Calculated properties

At the r2SCAN meta-GGA level, orthorhombic VCrIrPt (Pmmm, orthorhombic) shows a main component Vzz of the EFG tensor at V of 2.69 ×10²¹ V/m², an asymmetry parameter of the electric field gradient at V of 0.29, an abs(CQ) for V of 3.38 MHz, a position of the highest-frequency peak in the vanadium NQR spectrum of 0.718 MHz, a main component Vzz of the EFG tensor at Cr of -0.57 ×10²¹ V/m² and an asymmetry parameter of the electric field gradient at Cr of 0.92. According to r2SCAN meta-GGA, cubic Sc4PdIn12 (Im-3m, cubic) has a main component Vzz of the EFG tensor at Sc of 1.79 ×10²¹ V/m², an asymmetry parameter of the electric field gradient at Sc of 0.00, an abs(CQ) for Sc of 9.51 MHz, a position of the highest-frequency peak in the scandium NQR spectrum of 2.04 MHz and a main component Vzz of the EFG tensor at Pd of 0.00 ×10²¹ V/m². According to r2SCAN meta-GGA, monoclinic ScTi5C6 (C2/m, monoclinic) has a main component Vzz of the EFG tensor at Sc of 0.11 ×10²¹ V/m², an asymmetry parameter of the electric field gradient at Sc of 0.21, an abs(CQ) for Sc of 0.576 MHz and a position of the highest-frequency peak in the scandium NQR spectrum of 0.123 MHz. At the r2SCAN+rVV10 level, tetragonal Cs2TlCd2Cl7 (I4/mmm, tetragonal) shows a main component Vzz of the EFG tensor at Cd of -2.63 ×10²¹ V/m² and an asymmetry parameter of the electric field gradient at Cd of 0.00. At the r2SCAN+rVV10 level, NiIr3Sb12 (R-3) shows a main component Vzz of the EFG tensor at Ni of -1.34 ×10²¹ V/m², an asymmetry parameter of the electric field gradient at Ni of 0.00, an abs(CQ) for Ni of 5.24 MHz and a position of the highest-frequency peak in the nickel NQR spectrum of 2.62 MHz. According to r2SCAN meta-GGA, spinel CdIn2O4 has a main component Vzz of the EFG tensor at Cd of 0.00 ×10²¹ V/m², a main component Vzz of the EFG tensor at In of -5.04 ×10²¹ V/m², an asymmetry parameter of the electric field gradient at In of 0.00, an abs(CQ) for In of 94.1 MHz, a position of the highest-frequency peak in the indium NQR spectrum of 15.7 MHz and a main component Vzz of the EFG tensor at O of 1.42 ×10²¹ V/m². At the r2SCAN meta-GGA level, Y5Ga2Ge (I4/mcm) shows a main component Vzz of the EFG tensor at Ga of 5.03 ×10²¹ V/m², an asymmetry parameter of the electric field gradient at Ga of 0.82, an abs(CQ) for Ga of 20.8 MHz, a position of the highest-frequency peak in the gallium NQR spectrum of 11.5 MHz, a main component Vzz of the EFG tensor at Ge of 2.43 ×10²¹ V/m² and an asymmetry parameter of the electric field gradient at Ge of 0.00. At the r2SCAN+rVV10 level, orthorhombic Rb3FeS3 (Cmce, orthorhombic) shows a main component Vzz of the EFG tensor at Fe of 4.05 ×10²¹ V/m² and an asymmetry parameter of the electric field gradient at Fe of 0.53. According to r2SCAN meta-GGA, orthorhombic AgAu5Zn2 (Pbam, orthorhombic) has a main component Vzz of the EFG tensor at Ag of -4.33 ×10²¹ V/m², an asymmetry parameter of the electric field gradient at Ag of 0.41, a main component Vzz of the EFG tensor at Zn of -0.42 ×10²¹ V/m², an asymmetry parameter of the electric field gradient at Zn of 0.03, an abs(CQ) for Zn of 1.24 MHz and a position of the highest-frequency peak in the zinc NQR spectrum of 0.373 MHz. According to r2SCAN meta-GGA, Mg2ZrAl (P4/mmm) has a main component Vzz of the EFG tensor at Mg of 1.54 ×10²¹ V/m², an asymmetry parameter of the electric field gradient at Mg of 0.14, an abs(CQ) for Mg of 7.41 MHz, a position of the highest-frequency peak in the magnesium NQR spectrum of 2.21 MHz, a main component Vzz of the EFG tensor at Zr of 3.42 ×10²¹ V/m² and an asymmetry parameter of the electric field gradient at Zr of 0.00. At the r2SCAN+rVV10 level, monoclinic BaSb2S4 (Cc, monoclinic) shows a main component Vzz of the EFG tensor at Ba of 6.20 ×10²¹ V/m², an asymmetry parameter of the electric field gradient at Ba of 0.31, an abs(CQ) for Ba of 35.4 MHz and a position of the highest-frequency peak in the barium NQR spectrum of 18.0 MHz. At the r2SCAN meta-GGA level, K2EuIO6 (Fm-3m) shows a main component Vzz of the EFG tensor at K of 0.017 ×10²¹ V/m², an asymmetry parameter of the electric field gradient at K of 0.00, an abs(CQ) for K of 0.025 MHz, a position of the highest-frequency peak in the potassium NQR spectrum of 0.012 MHz, a main component Vzz of the EFG tensor at I of -0.166 ×10²¹ V/m² and an asymmetry parameter of the electric field gradient at I of 0.00. At the r2SCAN+rVV10 level, triclinic C17H20F2N4O3S (P1, triclinic) shows a main component Vzz of the EFG tensor at S of 6.82 ×10²¹ V/m², an asymmetry parameter of the electric field gradient at S of 0.05, an abs(CQ) for S of 11.5 MHz and a position of the highest-frequency peak in the sulfur NQR spectrum of 5.73 MHz. At the r2SCAN meta-GGA level, orthorhombic Mg3Au4In4 (Immm, orthorhombic) shows a main component Vzz of the EFG tensor at In of 8.31 ×10²¹ V/m², an asymmetry parameter of the electric field gradient at In of 0.90, an abs(CQ) for In of 155 MHz and a position of the highest-frequency peak in the indium NQR spectrum of 24.1 MHz. At the r2SCAN meta-GGA level, NiCuZn (Imm2) shows a main component Vzz of the EFG tensor at Ni of -1.65 ×10²¹ V/m², an asymmetry parameter of the electric field gradient at Ni of 0.53, an abs(CQ) for Ni of 6.48 MHz, a position of the highest-frequency peak in the nickel NQR spectrum of 3.39 MHz, a main component Vzz of the EFG tensor at Cu of -0.32 ×10²¹ V/m² and an asymmetry parameter of the electric field gradient at Cu of 0.64. According to r2SCAN meta-GGA, monoclinic Ti4CN (P2_1/c, monoclinic) has a main component Vzz of the EFG tensor at C of 0.67 ×10²¹ V/m², an asymmetry parameter of the electric field gradient at C of 0.18, a main component Vzz of the EFG tensor at N of -0.49 ×10²¹ V/m², an asymmetry parameter of the electric field gradient at N of 0.24, an abs(CQ) for N of 0.243 MHz and a position of the highest-frequency peak in the nitrogen NQR spectrum of 0.196 MHz. At the r2SCAN+rVV10 level, AlSiAsSe (P3m1) shows a main component Vzz of the EFG tensor at Al of -3.19 ×10²¹ V/m², an asymmetry parameter of the electric field gradient at Al of 0.00, an abs(CQ) for Al of 11.3 MHz, a position of the highest-frequency peak in the aluminum NQR spectrum of 3.39 MHz, a main component Vzz of the EFG tensor at Si of -3.41 ×10²¹ V/m² and an asymmetry parameter of the electric field gradient at Si of 0.00. According to r2SCAN+rVV10, rhombohedral La2SnTe (R-3m, rhombohedral) has a main component Vzz of the EFG tensor at La of 0.31 ×10²¹ V/m², an asymmetry parameter of the electric field gradient at La of 0.00, an abs(CQ) for La of 1.53 MHz, a position of the highest-frequency peak in the lanthanum NQR spectrum of 0.328 MHz, a main component Vzz of the EFG tensor at Sn of 0.67 ×10²¹ V/m² and an asymmetry parameter of the electric field gradient at Sn of 0.00. According to r2SCAN meta-GGA, rhombohedral Rb2Eu(CO3)2 (R-3m, rhombohedral) has a main component Vzz of the EFG tensor at Rb of 5.31 ×10²¹ V/m², an asymmetry parameter of the electric field gradient at Rb of 0.00, an abs(CQ) for Rb of 17.1 MHz, a position of the highest-frequency peak in the rubidium NQR spectrum of 8.57 MHz, a main component Vzz of the EFG tensor at Eu of 0.48 ×10²¹ V/m² and an asymmetry parameter of the electric field gradient at Eu of 0.00. At the r2SCAN+U level, monoclinic Rb2KCoF6 (C2/m, monoclinic) shows a main component Vzz of the EFG tensor at Rb of -1.09 ×10²¹ V/m², an asymmetry parameter of the electric field gradient at Rb of 0.92, an abs(CQ) for Rb of 3.51 MHz, a position of the highest-frequency peak in the rubidium NQR spectrum of 1.99 MHz, a main component Vzz of the EFG tensor at K of 0.60 ×10²¹ V/m² and an asymmetry parameter of the electric field gradient at K of 0.71. At the r2SCAN+rVV10 level, K6EuI8 (Fm-3m) shows a main component Vzz of the EFG tensor at K of 0.32 ×10²¹ V/m², an asymmetry parameter of the electric field gradient at K of 0.61, an abs(CQ) for K of 0.468 MHz, a position of the highest-frequency peak in the potassium NQR spectrum of 0.248 MHz and a main component Vzz of the EFG tensor at Eu of 0.00 ×10²¹ V/m². According to r2SCAN meta-GGA, tetragonal ZrNiGe2 (P4/nmm, tetragonal) has a main component Vzz of the EFG tensor at Zr of -1.69 ×10²¹ V/m², an asymmetry parameter of the electric field gradient at Zr of 0.00, an abs(CQ) for Zr of 7.19 MHz, a position of the highest-frequency peak in the zirconium NQR spectrum of 2.16 MHz, a main component Vzz of the EFG tensor at Ni of -1.24 ×10²¹ V/m² and an asymmetry parameter of the electric field gradient at Ni of 0.00. At the r2SCAN meta-GGA level, rhombohedral Fr2NaRh3F12 (R-3m, rhombohedral) shows a main component Vzz of the EFG tensor at Rh of -11.8 ×10²¹ V/m² and an asymmetry parameter of the electric field gradient at Rh of 0.01. At the r2SCAN+rVV10 level, rhombohedral Na8OI3Br3 (R-3m, rhombohedral) shows a main component Vzz of the EFG tensor at O of -0.46 ×10²¹ V/m², an asymmetry parameter of the electric field gradient at O of 0.00, an abs(CQ) for O of 0.282 MHz, a position of the highest-frequency peak in the oxygen NQR spectrum of 0.085 MHz, a main component Vzz of the EFG tensor at I of 9.65 ×10²¹ V/m² and an asymmetry parameter of the electric field gradient at I of 0.36. At the r2SCAN+rVV10 level, orthorhombic Na2Ga2GeSe6 (Fdd2, orthorhombic) shows a main component Vzz of the EFG tensor at Na of 0.96 ×10²¹ V/m², an asymmetry parameter of the electric field gradient at Na of 0.52, an abs(CQ) for Na of 2.43 MHz, a position of the highest-frequency peak in the sodium NQR spectrum of 1.27 MHz, a main component Vzz of the EFG tensor at Ga of -3.02 ×10²¹ V/m² and an asymmetry parameter of the electric field gradient at Ga of 0.77. According to r2SCAN+rVV10, orthorhombic Ba2ScSb2 (Ibam, orthorhombic) has a main component Vzz of the EFG tensor at Ba of 3.01 ×10²¹ V/m², an asymmetry parameter of the electric field gradient at Ba of 0.87, an abs(CQ) for Ba of 17.2 MHz, a position of the highest-frequency peak in the barium NQR spectrum of 9.61 MHz, a main component Vzz of the EFG tensor at Sc of -2.90 ×10²¹ V/m² and an asymmetry parameter of the electric field gradient at Sc of 0.29. At the r2SCAN meta-GGA level, tetragonal Ni4Pt5Zn (P4/mmm, tetragonal) shows a main component Vzz of the EFG tensor at Zn of -3.15 ×10²¹ V/m², an asymmetry parameter of the electric field gradient at Zn of 0.00, an abs(CQ) for Zn of 9.30 MHz and a position of the highest-frequency peak in the zinc NQR spectrum of 2.79 MHz. According to r2SCAN meta-GGA, Y2InGa2 (P4/mbm) has a main component Vzz of the EFG tensor at Ga of -7.86 ×10²¹ V/m², an asymmetry parameter of the electric field gradient at Ga of 0.83, an abs(CQ) for Ga of 32.5 MHz and a position of the highest-frequency peak in the gallium NQR spectrum of 18.0 MHz. At the r2SCAN meta-GGA level, monoclinic Y2Ru2Ge (C2/c, monoclinic) shows a main component Vzz of the EFG tensor at Ge of -10.4 ×10²¹ V/m², an asymmetry parameter of the electric field gradient at Ge of 0.06, an abs(CQ) for Ge of 49.1 MHz and a position of the highest-frequency peak in the germanium NQR spectrum of 8.19 MHz. According to r2SCAN meta-GGA, tetragonal VW2 (I4/mmm, tetragonal) has a main component Vzz of the EFG tensor at V of 0.28 ×10²¹ V/m², an asymmetry parameter of the electric field gradient at V of 0.00, an abs(CQ) for V of 0.356 MHz, a position of the highest-frequency peak in the vanadium NQR spectrum of 0.076 MHz, a main component Vzz of the EFG tensor at W of -1.12 ×10²¹ V/m² and an asymmetry parameter of the electric field gradient at W of 0.00. At the r2SCAN meta-GGA level, tetragonal Y2Cu2Ag (P4/mbm, tetragonal) shows a main component Vzz of the EFG tensor at Y of -3.42 ×10²¹ V/m², an asymmetry parameter of the electric field gradient at Y of 0.66, a main component Vzz of the EFG tensor at Cu of 4.26 ×10²¹ V/m², an asymmetry parameter of the electric field gradient at Cu of 0.02, an abs(CQ) for Cu of 22.7 MHz and a position of the highest-frequency peak in the copper NQR spectrum of 11.3 MHz. At the r2SCAN+rVV10 level, C11H12N2O3S (P-1) shows a main component Vzz of the EFG tensor at S of -21.6 ×10²¹ V/m², an asymmetry parameter of the electric field gradient at S of 0.77, an abs(CQ) for S of 36.3 MHz and a position of the highest-frequency peak in the sulfur NQR spectrum of 19.9 MHz.